crystal; system; functional; remark; isotropic ⁶⁷Zn hyperfine coupling a [MHz]; axial ⁶⁷Zn hyperfine coupling b (A∥ = a + 2b) [MHz]
wurtzite ZnO; Pd-for-Zn substitution, charge +1, spin 3/2, about C3v symmetry, nucleus: Zn with 4 O at 1.95 to 2.01 Å, 3.3 Å from the atom with the most spin, mean of 6 alike; DFT-HSE06; the isotropic part lacks core polarization; -1.95; -0.31